Computed values

compound	symmetry	method	bulk modulus [GPa]
Ca3Ga2P4	Pnnm	r²SCAN	57